Computed values

1. copper(II) hexafluorozirconate (C2/m): SevenNet-0 (machine-learned potential) volume 16.8 Å³ per atom